First-principles data

crystal; system; theory; remark; result
clean (101̄0) surface of GaN; recoil ejection of Ga from the surface, 0.99 nm² slab at 0 K, Ga launched at 10.3 eV along the outward normal from 0.26 Å below the top atom, 3 bonds to substrate N, single run; r²SCAN molecular dynamics; -; "gain in potential energy (at 98.93 fs) 7.39 eV; gain in potential energy (at 121.38 fs) 8.32 eV; gain in potential energy (at 146.64 fs) 8.36 eV"
hydroxylated monoclinic HfO2(001), with 7.6 bridging OH per nm², then modified (OH replaced by F: 0.9 per nm²); recoil ejection of HfF from the surface, HfF (bridging ligands included) given a 17.99 eV kick normal to and out of the surface, 5 Hf-O and 1 F-Hf bonds to the surface, Hf lying 1.75 Å below the top atom, 1.06 nm² lateral cell, 0 K, one MD run; r²SCAN molecular dynamics; may be off, as the trajectory didn't conserve energy well; "gain in potential energy (at 136.3 fs) 11.09 eV; gain in potential energy (at 174.91 fs) 12.99 eV; gain in potential energy (at 212.19 fs) 12.69 eV; gain in potential energy (at 255.49 fs) 13.74 eV; gain in potential energy (at 302.3 fs) 14.08 eV; gain in potential energy (at 355.9 fs) 14.14 eV"
bare Co(0001) surface; recoil ejection of Co from the surface, initial kinetic energy 7.9 eV on the highest Co atom (Co-Co bonds to the surface: 9), velocity 25° from the outward normal at a random open azimuth, 0.63 nm² cell, 0 K, one trajectory; r²SCAN molecular dynamics; -; "gain in potential energy (at 11.99 fs) 0.61 eV; gain in potential energy (at 23.29 fs) 1.30 eV; gain in potential energy (at 35.24 fs) 2.04 eV; gain in potential energy (at 48.07 fs) 2.86 eV; gain in potential energy (at 64.56 fs) 3.81 eV; gain in potential energy (at 80.36 fs) 4.53 eV"
reconstructed variant of F-bearing amorphous SiO₂; one impact of a neutral 50 eV Ar atom, incident at 30° from the normal, on a line that passes 1.22 Å from F at the top and 0.88 Å from O 3.1 Å below the top, slab at 0 K, depths below the host's highest atom, negative above it; r²SCAN molecular dynamics; "one trajectory, not a mean; a learned potential made the glass"; "gain in potential energy (at 27.7 fs) 2.65 eV; gain in potential energy (at 32.4 fs) 4.60 eV; gain in potential energy (at 49.6 fs) 21.47 eV; gain in potential energy (at 53.8 fs) 19.23 eV; gain in potential energy (at 90.7 fs) 22.28 eV; gain in potential energy (at 127.4 fs) 24.55 eV"
Si(100)-(2×1), with one F on each dimer atom; one impact of a neutral 25 eV F atom, incident along the normal, aimed at a point 0.1 Å from the highest Si atom, on a line that passes 0.59 Å from F 1.5 Å above the top and 0.10 Å from Si at the top, slab at 0 K, depths below the host's highest atom, negative above it; r²SCAN molecular dynamics; one trajectory, not a mean; "gain in potential energy (at 0.6 fs) -0.24 eV; gain in potential energy (at 4.5 fs) -0.18 eV; gain in potential energy (at 8.5 fs) 0.96 eV; gain in potential energy (at 12.8 fs) 8.59 eV; gain in potential energy (at 16.9 fs) 7.18 eV; gain in potential energy (at 18.7 fs) 2.57 eV"
clean (110) surface of In₀.₅Ga₀.₅As; recoil ejection of Ga from the surface, single trajectory, 11.49 eV given to the Ga 0.84 Å lower than the top atom of the slab (3 Ga-As bonds to the surface), directed 50° off the outward normal along a random unobstructed azimuth, 1.46 nm² lateral cell, 0 K; r²SCAN molecular dynamics; -; "gain in potential energy (at 14.27 fs) 1.05 eV; gain in potential energy (at 29.9 fs) 2.37 eV; gain in potential energy (at 44.45 fs) 2.82 eV; gain in potential energy (at 61.23 fs) 3.17 eV; gain in potential energy (at 80.24 fs) 3.37 eV; gain in potential energy (at 97.58 fs) 3.46 eV"
clean (100) surface of TiN; one impact of a neutral 5 eV H atom, normal incidence, aimed 0.1 Å from the highest Ti atom, along a line passing 0.10 Å from Ti 0.2 Å below the top and 0.10 Å from N 2.2 Å below the top, slab at 0 K, depths measured down from the host's highest atom, negative above it; r²SCAN molecular dynamics; "one trajectory, not a mean; leaves out the loss to the electrons, which may be larger"; "gain in potential energy (at 0.3 fs) -0.69 eV; gain in potential energy (at 2.1 fs) -1.42 eV; gain in potential energy (at 3.9 fs) -1.51 eV; gain in potential energy (at 6.1 fs) 4.88 eV; gain in potential energy (at 7.1 fs) 2.39 eV; gain in potential energy (at 9.2 fs) -1.74 eV"
(111)-oriented aluminum with 1.2 × 10¹⁴ oxygen atoms/cm² added to its bare surface; recoil ejection of AlO from the surface, 11.1 eV outward recoil normal to the surface applied to all of AlO including shared ligands, one trajectory, 9 Al-Al and 2 O-Al bonds to the surface, Al 0.76 Å below the highest atom, A = 0.83 nm², T = 0 K; r²SCAN molecular dynamics; -; "gain in potential energy (at 65.92 fs) 5.65 eV; gain in potential energy (at 79.43 fs) 5.95 eV; gain in potential energy (at 97.04 fs) 6.69 eV; gain in potential energy (at 114.08 fs) 7.05 eV"
Cl-terminated Si₀.₅Ge₀.₅(100)-(2×1) (one Cl per dimer atom); one impact of a neutral 25 eV Ne atom, 0° incidence (along the normal), aimed 0.1 Å from the top Si atom, passing an Cl 1.9 Å above the top at 0.64 Å and an Si at the top at 0.10 Å, slab temperature 0 K, depths from the uppermost host atom, positive into the slab; r²SCAN molecular dynamics; one trajectory, not a mean; "gain in potential energy (at 163.3 fs) 14.61 eV; gain in potential energy (at 499.3 fs) 9.62 eV"
bare Cu(111) surface; one impact of a neutral 50 eV Ar atom, projectile launched 75° from the normal, aimed to miss one top-layer copper atom by 1.76 Å and another by 1.16 Å, 0 K substrate, depths taken from the highest host atom, negative above it; r²SCAN molecular dynamics; one trajectory, not a mean; "gain in potential energy (at 145.6 fs) 0.79 eV; gain in potential energy (at 189.8 fs) 0.62 eV"
bare bixbyite Y2O3(111); recoil ejection of O from the surface, 1.94 nm² slab at 0 K, O launched at 11.09 eV along the outward normal from 1.36 Å below the top atom, 4 bonds to substrate Y, single run; r²SCAN molecular dynamics; -; "gain in potential energy (at 4.7 fs) 0.47 eV; gain in potential energy (at 9.56 fs) 1.63 eV; gain in potential energy (at 13.92 fs) 3.08 eV; gain in potential energy (at 19.81 fs) 4.97 eV; gain in potential energy (at 26.75 fs) 6.42 eV; gain in potential energy (at 33.46 fs) 7.28 eV"
β-Si₃N₄(0001), bare and reconstructed; recoil ejection of Si from the surface, 1.50 nm² slab at 0 K, Si launched at 19.68 eV along the outward normal from 0.61 Å below the top atom, 4 bonds to substrate N, single run; r²SCAN molecular dynamics; -; "gain in potential energy (at 4.74 fs) 2.56 eV; gain in potential energy (at 9.93 fs) 4.82 eV; gain in potential energy (at 14.57 fs) 6.73 eV; gain in potential energy (at 20.62 fs) 8.89 eV; gain in potential energy (at 27.5 fs) 11.19 eV; gain in potential energy (at 34.11 fs) 12.30 eV"
Mo(110)-(2×1)-O, 0.5 ML O in threefold hollow sites; one impact of a neutral 25 eV Ar atom, incident along the normal, on a line that passes 0.97 Å from Mo 0.1 Å below the top and 1.70 Å from Mo at the top, slab at 0 K, depths below the host's highest atom, negative above it; r²SCAN molecular dynamics; one trajectory, not a mean; "gain in potential energy (at 148.8 fs) 11.48 eV; gain in potential energy (at 316.8 fs) 7.56 eV"
reconstructed variant of F-bearing amorphous Al₂O₃; one impact of a neutral 15 eV Ar atom, 0° incidence (along the normal), aimed 0.1 Å from the top Al atom, passing an F 1.3 Å above the top at 0.84 Å and an Al at the top at 0.10 Å, slab temperature 0 K, depths from the uppermost host atom, positive into the slab; r²SCAN molecular dynamics; "one trajectory, not a mean; a learned potential made the glass"; gain in potential energy (at 267.2 fs) 6.04 eV